Gd₁₀S₁₉ (P4₂/n), 155Gd Mössbauer spectrum / DFT-r2SCAN / mean isomer shift against a source in SmPd3: 0.60 mm/s
Gd₃Co₂Ge₄ (C2/m), 155Gd Mössbauer spectrum / DFT-r2SCAN / mean isomer shift against a source in SmPd3: 0.50 mm/s
Gd₃Si₂S₈Cl (C2/c), 155Gd Mössbauer spectrum / DFT-r2SCAN / mean isomer shift against a source in SmPd3: 0.62 mm/s
Gd₅O₄(TeO₃)₂Cl₃ (C2/m), 155Gd Mössbauer spectrum / DFT-r2SCAN / mean isomer shift against a source in SmPd3: 0.54 mm/s
GdV₂O₄ (C2), 155Gd Mössbauer spectrum / DFT-r2SCAN / mean isomer shift against a source in SmPd3: 0.53 mm/s
Gd₂GeO₅ (C2/c), 155Gd Mössbauer spectrum / DFT-r2SCAN / mean isomer shift against a source in SmPd3: 0.53 mm/s
Gd₂TiO₅ (P2₁/c), 155Gd Mössbauer spectrum / DFT-r2SCAN / mean isomer shift against a source in SmPd3: 0.54 mm/s
Cs₂Gd₇SiCl₁₈ (R3̄), 155Gd Mössbauer spectrum / r²SCAN+rVV10 / mean isomer shift against a source in SmPd3: 0.58 mm/s
Gd₂W₂O₉ (P1̄), 155Gd Mössbauer spectrum / DFT-r2SCAN / mean isomer shift against a source in SmPd3: 0.64 mm/s
Cs2Gd4Cu4S9 (C2/m), 155Gd Mössbauer spectrum / DFT-r2SCAN / mean isomer shift against a source in SmPd3: 0.55 mm/s
GdFeSb3 (Pbcm), 155Gd Mössbauer spectrum / DFT-r2SCAN / mean isomer shift against a source in SmPd3: 0.63 mm/s
PuNi3-type GdFe₃, 155Gd Mössbauer spectrum / DFT-r2SCAN / mean isomer shift against a source in SmPd3: 0.15 mm/s